Within HSE06 on r²SCAN+rVV10 geometries, cerium-doped tetragonal-phase ZrO2 (P42/nmc), doping level 12.5% of cation sites (relaxed lattice parameters and positions (zero stress), one Zr28Ce4O64 SQS, no configurational averaging) (remark: not checked against measurements) is found to have a theoretical band gap (counting any defect levels) of 4.13 eV.

a 5-layer stack of MoS2 in AbA BcB CaC AcA BaB stacking (site order: bottom to top, uppercase = anion) was studied in HSE06 on r²SCAN+rVV10 geometries (remark: not checked against measurements), where its theoretical band gap equals 1.46 eV.

polar orthorhombic (Pca21) ZrO2 with Ba on 6.25% of the cation sites and compensating vacancies on 3.12% of the O sites ((111) epitaxial film, +2% biaxial strain, alloy modeled by one Zr30Ba2O62 SQS) was studied in DFT-LDA (remark: not checked against measurements; the polar phase is strongly distorted), where its theoretical band gap (counting any defect levels) equals 3.60 eV.

wurtzite Al0.75Sc0.25N with Ca on 6.25% of the cation sites and compensating vacancies on 2.08% of the N sites (stress-free, one quasi-random Al33Sc12Ca3N47 cell) was studied in r²SCAN+rVV10 (remark: the same calculation in HSE06 missed its lab check), where its theoretical band gap (counting any defect levels) equals 2.51 eV.

non-polar orthorhombic HfO2 (space group Pbcn) doped with 12.5 cat.% Te (relaxed lattice parameters and positions (zero stress), one Hf28Te4O64 SQS, no configurational averaging) was studied in r²SCAN+rVV10 (remark: not checked against measurements), where its theoretical band gap (counting any defect levels) equals 3.89 eV.

Within r2SCAN meta-GGA, ZB GaN containing 16.7% zinc and 8.33% tantalum (cation basis) (relaxed lattice parameters and positions (zero stress), one Ga36Zn8Ta4N48 SQS, no configurational averaging) (remark: the same calculation in HSE06 missed its lab check) is found to have a theoretical band gap (counting any defect levels) of 1.15 eV.

tetragonal (P42/nmc) ZrO2 doped with Mo on 6.25% of the cation sites and charge-compensating vacancies on 3.12% of the cation sites (relaxed lattice parameters and positions (zero stress), one Zr29Mo2O64 SQS, no configurational averaging) was studied in DFT (PBEsol) (remark: not checked against measurements), where its theoretical band gap (counting any defect levels) equals 2.23 eV.

wurtzite GaN with Ca on 16.7% of the cation sites and Hf on 16.7% of the cation sites ((0001) film at -2% biaxial strain, one quasi-random Ga32Ca8Hf8N48 cell) was studied in r2SCAN meta-GGA (remark: the same calculation in HSE06 missed its lab check), where its theoretical band gap (counting any defect levels) equals 1.74 eV.

Within HSE06 on r²SCAN+rVV10 geometries, zinc blende ZnO with Cd on 50% of the cation sites (stress-free, one quasi-random Zn24Cd24O48 cell) (remark: this method missed its lab check) is found to have a theoretical band gap (counting any defect levels) of 1.50 eV.

wurtzite ZnO doped with 25% Cd on the cation sites ((0001) epitaxial film, -2% biaxial strain, alloy modeled by one Zn36Cd12O48 SQS) was studied in DFT (PBEsol) (remark: the same calculation in HSE06 missed its lab check), where its theoretical band gap (counting any defect levels) equals 0.27 eV.

antipolar orthorhombic (Pbca) ZrO2 with Al on 3.12% of the cation sites, Y on 3.12% of the cation sites and compensating vacancies on 1.56% of the O sites (stress-free, one quasi-random Zr30AlYO63 cell) was studied in r²SCAN+rVV10 (remark: not checked against measurements), where its theoretical band gap (counting any defect levels) equals 4.24 eV.

Ti-substituted ZrO2 (monoclinic, P21/c) with a Ti cation fraction of 6.25% (relaxed lattice parameters and positions (zero stress), one Zr30Ti2O64 SQS, no configurational averaging) was studied in HSE06 on r²SCAN+rVV10 geometries (remark: not checked against measurements), where its theoretical band gap (counting any defect levels) equals 4.65 eV.

Within DFT (PBEsol), antipolar Pbca-Hf0.5Zr0.5O2 with 6.25% of the host cations replaced by titanium (epitaxially strained to the (001) plane of the polar phase at -2% biaxial strain, in its own lowest-energy orientation, single Hf15Zr15Ti2O64 SQS) (remark: not checked against measurements) is found to have a theoretical band gap (counting any defect levels) of 3.01 eV.

wurtzite AlN doped with 33.3% Y on the cation sites ((0001) epitaxial film, +2% biaxial strain, alloy modeled by one Al32Y16N48 SQS) was studied in HSE06 on r²SCAN+rVV10 geometries (remark: this method missed its lab check), where its theoretical band gap (counting any defect levels) equals 3.77 eV.

a 5-layer stack of BN in Ab Bc Ca Bc Ab stacking (site order: bottom to top, uppercase = anion) was studied in optB86b-vdW (remark: not checked against measurements), where its theoretical band gap equals 4.12 eV.

wurtzite-type AlN with calcium substituted on 12.5% and silicon on 12.5% of the cation sites (fully relaxed, one Al36Ca6Si6N48 SQS, uniform switching through the layered hexagonal (P6_3/mmc) structure) was studied in HSE06 on r²SCAN+rVV10 geometries, where its theoretical band gap (at the transition state) equals 3.60 eV.

Hf0.5Zr0.5O2 with the tetragonal P42/nmc structure (epitaxially strained to the (101) plane of the polar phase at +2% biaxial strain, in its own lowest-energy orientation, single Hf16Zr16O64 SQS) was studied in HSE06 on r²SCAN+rVV10 geometries (remark: not checked against measurements; the tetragonal cell is distorted, and is tetragonal only on average), where its theoretical band gap equals 5.97 eV.

monoclinic ZrO2, space group P21/c, with Y on 3.12% and Nb on 3.12% of cation sites (relaxed lattice parameters and positions (zero stress), one Zr30YNbO64 SQS, no configurational averaging) was studied in HSE06 on r²SCAN+rVV10 geometries (remark: not checked against measurements), where its theoretical band gap (counting any defect levels) equals 4.60 eV.

Within HSE06 hybrid DFT, polar orthorhombic (Pca21) ZrO2 with Ti on 9.38% of the cation sites (stress-free, one quasi-random Zr29Ti3O64 cell) (remark: not checked against measurements) is found to have a theoretical band gap (counting any defect levels) of 4.87 eV.

perovskite-type SrZrO3 in which barium replaces 2 of the strontium atoms in 8 formula units (SQS, no configurational averaging, zero stress, space group: P21/m) was studied in DD-PBE0 on r²SCAN+rVV10 geometries (remark: not checked against measurements), where its theoretical band gap equals 5.55 eV.

a rutile TiO2/ZrO2 (110) superlattice (layers alternately 2 and 2 cation planes thick, unstressed cell, SG P-1) was studied in DD-PBE0 on r²SCAN+rVV10 geometries (remark: not checked against measurements), where its theoretical band gap equals 3.95 eV.

an antiparallel bilayer of SnS2 in AbC AcB stacking (under a vertical pressure of 1 GPa, sites lettered from the bottom, anions in capitals) was studied in optB86b-vdW (remark: not checked against measurements), where its theoretical band gap equals 1.37 eV.

Within HSE06 on r²SCAN+rVV10 geometries, wurtzite Ga0.75Sc0.25N with compensating vacancies on 2.08% of the cation sites and compensating vacancies on 2.08% of the N sites (stress-free, one quasi-random Ga35Sc12N47 cell) (remark: this method missed its lab check) is found to have a theoretical band gap (counting any defect levels) of 2.11 eV.

polar orthorhombic (Pca21) Hf0.5Zr0.5O2 with Ge on 6.25% of the cation sites ((001) film at -3% biaxial strain, one quasi-random Hf15Zr15Ge2O64 cell) was studied in r²SCAN+rVV10 (remark: not checked against measurements), where its theoretical band gap (counting any defect levels) equals 4.23 eV.

rock salt-type GaN:Lu (41.7% of cations) (relaxed lattice parameters and positions (zero stress), one Ga28Lu20N48 SQS, no configurational averaging) was studied in r2SCAN meta-GGA (remark: the same calculation in HSE06 missed its lab check), where its theoretical band gap (counting any defect levels) equals 1.71 eV.

lutetium and tantalum co-doped o-HfO2 (Pbcn), dopant contents 3.12% Lu and 3.12% Ta of cation sites (relaxed lattice parameters and positions (zero stress), one Hf30LuTaO64 SQS, no configurational averaging) was studied in HSE06 on r²SCAN+rVV10 geometries (remark: not checked against measurements), where its theoretical band gap (counting any defect levels) equals 5.97 eV.

wurtzite-type GaN with calcium substituted on 4.17% and zirconium on 4.17% of the cation sites (relaxed lattice parameters and positions (zero stress), one Ga44Ca2Zr2N48 SQS, no configurational averaging) was studied in HSE06 hybrid DFT (remark: this method missed its lab check), where its theoretical band gap (counting any defect levels) equals 3.14 eV.

Within r²SCAN+rVV10, an AbBcA BaCcB-stacked α-In2Se3 bilayer with the fourfold-coordinated sides facing outward (1 GPa out-of-plane compression, bottom-to-top site notation, anions capitalized) (remark: not checked against measurements; a layer's own planes slip at some shifts, so it may keep its form only by symmetry) is found to have a theoretical band gap of 0.96 eV.

titanium-doped tetragonal-phase HfO2 (P42/nmc), doping level 9.38% of cation sites (relaxed lattice parameters and positions (zero stress), one Hf29Ti3O64 SQS, no configurational averaging) was studied in HSE06 on r²SCAN+rVV10 geometries (remark: not checked against measurements; the tetragonal cell is distorted, and is tetragonal only on average), where its theoretical band gap (counting any defect levels) equals 5.18 eV.

Within HSE06 on r²SCAN+rVV10 geometries, rutile TiO2 with 2 Al for Ti and 1 O vacancy in 8 formula units (lowest arrangement found, (101) film strained 50% of the way to the lattice of RuO2, space group P1) (remark: not checked against measurements) is found to have a theoretical band gap of 3.81 eV.

perovskite SrHfO3 ((001) film at -2% biaxial strain, space group P21/m) was studied in DD-PBE0 on r²SCAN+rVV10 geometries (remark: not checked against measurements), where its theoretical band gap equals 6.41 eV.

Within HSE06 on r²SCAN+rVV10 geometries, polar orthorhombic (Pca21) Hf0.5Zr0.5O2 with Ga on 6.25% of the cation sites and compensating vacancies on 1.56% of the O sites (stress-free, one quasi-random Hf15Zr15Ga2O63 cell, lowest unconstrained path found for polarization reversal in 32 formula units) is found to have a theoretical band gap (at the transition state) of 5.23 eV.